With r²SCAN on HSE06 geometries, we obtain for a defect pair of an interstitial fluorine atom and substitutional fluorine on the oxygen site in monoclinic ZrO₂ [P2₁/c] (charge +1, spin 1/2, on the O site with 3 Zr at a mean 2.09 Å, about C1 symmetry, nucleus: Zr with 6 O at 2.05 to 2.29 Å and 2 F at 2.25 to 2.30 Å, 2.29 Å from the atom with the most spin) (remark: the isotropic part is numerically unsure by about 3 MHz; the isotropic part lacks core polarization; in a test radical the isotropic part was over 25% off the all-electron value) an isotropic ⁹¹Zr hyperfine coupling a of 5.71 MHz. With DD-PBE0 on HSE06 geometries, we obtain for a defect pair of substitutional nitrogen on the oxygen site and substitutional aluminum on the hafnium site in ordered Hf₀.₅Zr₀.₅O₂ [Pc] (polar orthorhombic phase, Hf and Zr in alternate (001) planes, charge +1, spin 1/2, on the O site with 2 Hf and 1 Zr at a mean 2.11 Å, about C1 symmetry, nucleus: Zr with 6 O at 2.03 to 2.22 Å and 1 N at 2.36 Å, 2.36 Å from the atom with the most spin) (remark: the isotropic part is numerically unsure by about 3 MHz; the isotropic part lacks core polarization) an isotropic ⁹¹Zr hyperfine coupling a of 7.90 MHz.